Computed values

Within rev-vdW-DF2, adsorbed CH3C(O)2CHC(CH3)O on Rh(211) is found to have a shortest bond from adsorbate C to surface Rh of 2.12 Å, a shortest bond from adsorbate O to surface Rh of 2.05 Å, a longest C-C bond length within the adsorbate of 1.54 Å and a longest C-O bond length within the adsorbate of 1.43 Å.